Simulation summary

| Crystal | Symmetry | System | Method | Remark | Computed electronic band gap [eV] | experimental value |
|---|---|---|---|---|---|---|
| Sc3IrGa2Al3 | - | slab model of the (10-10) surface, ca. 12 Å thick, in the ordered crystal's own setting | r²SCAN | - | 0.00 | - |
| Pt3Ni7 (110) | Pmm2 | d_slab = 4.2 Å | HISS | - | 0.00 | - |
| NiCu3Ag3Zn | Amm2 | - | HSE | - | 0.00 | - |
| NbFeGe | Pnma | - | HSE03 | - | 0.00 | - |
| SrPb2Se3 | Immm | - | GLLB-SC | - | 2.34 | - |
| K4ThO4 (010) | C2/m | d_slab = 5.6 Å | HSEsol+SOC | - | 1.48 | - |
| MnN | I4/m | - | HSE | - | 0.00 | - |
| CoZnSn | Ama2 | - | LDA | - | 0.00 | - |
| TiMoC | - | slab model of the (11-20) surface, thickness of about 8 Å, with substitution of the outermost Ti by Zr | optB88-vdW | - | 0.00 | - |
| CuIrS2 (010) | P21/m | d_slab = 12.5 Å | GGA-PBEsol | - | 0.23 | - |
| Ba6NO3F2 (010) | C2/m | d_slab = 11.7 Å | r²SCAN | - | 0.00 | - |
| In2Ga6Se7S | Cm | - | LDA | - | 0.68 | - |
| Cu4Mo3WO14 | P1 | - | HSE | - | 1.37 | - |
| Mg8In3 (100) | C2/m | d_slab = 4.8 Å | GGA-PBEsol | - | 0.00 | - |
| HfVGa (100) | P4/nmm | d_slab = 3.7 Å | HSE | - | 0.00 | - |
| CdZn3S3Se (010) | Cm | d_slab = 9.8 Å | N12-SX | - | 3.31 | - |
| ZrTe3 | P21/m | - | HSEsol | - | 0.00 | band gap 0 eV (monoclinic, a metal, no gap) |
| Fr4RbBr5 | Immm | (010) surface, 7.3 Å film | sX-LDA | - | 4.64 | - |
| TlSe-type TlInTe2 | - | - | GGA-PBEsol | doubtful: the gap is so narrow that the bands may be crossed or inverted | 0.10 | band gap 0.86 eV (indirect) |
| Ca3Mg4Y2 | - | slab model of the (0001) surface, ~10 Å thick, indexed on the ordered crystal's axes, outermost Ca replaced by Na | r²SCAN | - | 0.00 | - |
| TiGeO4 | - | slab model of the (100) surface, ~9 Å thick, indexed on the ordered crystal's axes, outermost Ti replaced by Hf | HSE12s+SOC | - | 4.41 | - |
| TiMo2Ga2 | P4/mbm | (100) surface, 10.0 Å film | HSE | - | 0.00 | - |
| PtS2 | Pnnm | - | vdW-DF3-opt1 | - | 0.00 | PtS2 (P-3m1): band gap 0.95 eV (layer-type structure) |
| Sc2RuZn2 | I4/mmm | (101) surface, 12.6 Å film | HSE | - | 0.00 | - |